First-principles data

With PBEsol, we obtain for CaZn2SiGe (space group Cmcm, no. 63) (remark: doubtful: it relaxed to a cell whose proportions differ from the given one's by over 8%) a theoretical energy gap of 0.0 eV.

Calculations on SrIrGe2 (space group R-3m, no. 166) with LDA yield a density of states N(E) averaged over approximately EF ± 0.2 eV of 0.572 states/eV per atom and a mean magnitude of the group velocity on the Fermi surface of 4.246 10⁵ m/s.

Calculations on BaZn2GaGe (space group I-4m2, no. 119) with PBEsol yield an electron-phonon resistivity at 300 K of 28 uOhm cm.

Calculations on Sc8Se7S5 (space group C2) with HSE06 yield a theoretical energy gap of 1.6 eV.

With LDA, we obtain for Cd4Zn2Se3STe2 (space group C2, no. 5) a me* of 0.06 mₑ.

Calculations on AgCuZnPbTe4 (space group I-4) with HSE06 yield a theoretical energy gap of 0.0 eV.

With PBEsol, we obtain for IrSn2 (space group I4/mcm, no. 140) a ρλ along the c-axis of 20.43 10⁻¹⁶ Ω m².

Calculations on YPdIn (space group P-62m, no. 189) with r2SCAN yield a volume per atom of 22 Å3/atom.

With SevenNet-0 (machine-learned potential), we obtain for RbLiPtF6 (space group P312, no. 149) a volume per atom of 17 Å3/atom.

Calculations on Cs2PbCl2Br2 (space group I4/mmm) with mBEEF yield an E_f of -1.8 eV/atom.

Calculations on HfSn2GeO8 (space group Cmm2) with SevenNet-l3i5 (machine-learned potential) yield an E_f of -2.1 eV/atom.

Calculations on Zn3AlO4 (space group I-42m, no. 121) with PBEsol yield an electron-phonon resistivity at 300 K of 28 uOhm cm.